compound & symmetry & system & observed & functional & remark & result \\
\hline
Be3ZnTe3S & Ima2 & - & - & LDA & doubtful: it includes the strain energy of another functional's geometry & energy of formation -0.5 eV per atom \\
CdCuGe2P3As & P1 & - & - & MACE-MPA-0 (machine-learned potential) & without LO-TO splitting & top optical phonon 327 cm⁻¹ \\
scandium zinc aluminum oxide (ScZn3AlO6) & No. 160 & - & - & PBEsol & - & mean electron mass 0.32 electron masses \\
In6NSb2PAs2 & No. 8 & -1.2% equibiaxial strain in (001) & - & HSE06 & - & volume 27 Å³ per atom \\
Pd6NiAg intermetallic & No. 123 & - & - & WC & - & density of states within about 0.2 eV of the Fermi level 1.510 states/eV per atom; spin polarisation near the Fermi level -39.95 %; largest spin moment on one atom 0.788 μB \\
TiZr3Sb2As2 & No. 187 & - & - & r²SCAN & - & volume 22 Å³ per atom \\
LaHgPb & P63mc & - & - & HSE06 & - & bulk modulus 51 GPa \\
RhCaO6Br & No. 149 & -2.4% equibiaxial strain in (0001) & - & PBEsol & - & energy relative to the unstrained cell 13.78 meV/atom; mean in-plane stress, positive in tension -7.441 GPa \\
ditantalum silicide (Ta2Si) & No. 140 & uniaxially strained by +0.8% along [100] & unstrained Ta2Si (Al2Cu type, tetragonal, I4/mcm): a = 6.157, c = 5.039 Å; unstrained Ta2Si (tetragonal, I4/mcm): density = 13.54 g/cm³ (theoretical density) & r²SCAN & - & lattice constant c 5.035 Å; density 13.44 g/cm³; mean distance to the nearest neighbour 2.595 Å; shortest distance from Ta to its first shell of neighbours 2.634 Å; longest distance from Ta to its first shell of neighbours 3.291 Å; mean transverse strain -0.252 % \\
uranium copper germanide (UCu2Ge2) & No. 129 & - & - & PET-OMat-S (machine-learned potential) & - & volume 17 Å³ per atom \\
SrB2S4 & Cccm & - & - & rSCAN & doubtful: it includes the strain energy of another functional's geometry & energy relative to the R-3 structure -8.16 meV/atom \\
molybdenum rhenium sulfide (MoReS4) & No. 187 & - & - & r2SCAN+rVV10 & - & volume 18 Å³ per atom \\
RhNi4 & I4/mmm & -2% biaxial strain in the (001) plane & - & LDA+SOC & - & density of states within about 0.2 eV of the Fermi level 1.771 states/eV per atom; largest spin moment on one atom 0.607 μB; largest orbital moment on one atom, in size 0.049 μB \\
LiTiRhPb intermetallic & No. 216 & - & - & rVV10 & - & energy of formation -0.3 eV per atom \\
tantalum titanium selenide (TaTiSe4) & No. 10 & - & - & r2SCAN+D3(BJ) & - & energy of formation -1.1 eV per atom \\
Zn4TeSSe2 & Cm & +1.2% uniaxial strain along [010] & - & r²SCAN & - & lattice constant a 13.22 Å; lattice constant b 8.163 Å; lattice constant c 9.581 Å; density 5.136 g/cm³; mean distance to the nearest neighbour 2.419 Å; shortest distance from Se to its first shell of neighbours 2.425 Å \\
strontium zirconium tungsten oxide (SrZrWO6) & No. 149 & - & - & PBEsol & - & energy of formation -2.9 eV per atom \\
HfTe & P4/nmm & - & - & r2SCAN+D3(BJ) & - & density of states within about 0.2 eV of the Fermi level 0.551 states/eV per atom; mean Fermi velocity 3.357 10⁵ m/s \\
Co2PtMn & Pmmm & - & - & SOGGA & not the ground state & net moment 0.8 μB per atom \\
In2Al4As3Bi3 & No. 156 & cell parameters taken from In2Al4As3Sb3 & - & r2SCANh & doubtful: the k-mesh, or the interpolation on it, may be too coarse & computed smallest direct gap 0.256 eV \\
manganese palladium arsenide (MnPd5As) & No. 123 & - & - & r²SCAN & not the ground state & net moment 0.0 μB per atom \\
Ge3Si3N8 & R3 & +3% uniaxial strain along [0001], other dimensions held & - & LC-ωPBE & - & computed smallest direct gap 10.26 eV \\
calcium hafnium zirconium oxide (Ca2Hf2ZrO8) & No. 12 & - & - & PBEsol & - & energy of formation -3.5 eV per atom \\
hafnium tin sulfide (HfSn3S8) & No. 156 & - & - & PET-OMat-S+D3(BJ) (machine-learned potential) & - & energy of formation -0.8 eV per atom \\
Bi4SiSe8 & No. 216 & - & - & r²SCAN & - & hole mass (harmonic mean over directions) 0.666 m_e \\
rock salt tantalum(IV) carbide & No. 225 & uniaxially strained by +1.6% along [110], zero transverse strain & - & r²SCAN & - & mean distance to the nearest neighbour 2.231 Å; shortest distance from Ta to its first shell of neighbours 2.231 Å; longest distance from Ta to its first shell of neighbours 2.249 Å \\
Au2C2N2TeSe & P3m1 & - & - & SCAN0 & - & computed smallest direct gap 0.796 eV \\
Fe4Pt3Ni & I4/mmm & - & - & SOGGA11 & - & computed band gap 0.0 eV \\
ytterbium oxysulfide (Yb2O2S) & No. 164 & at 12 GPa & - & WC & - & computed band gap 0.0 eV \\
erbium palladium arsenide (ErPdAs) & No. 216 & - & - & MS-B86bl & - & volume 21 Å³ per atom \\
Mo2SnGe & R3m & - & - & PET-OMat-S (machine-learned potential) & - & bulk modulus 153 GPa \\
UPt4B & P6/mmm & - & - & WC & - & computed band gap 0.0 eV \\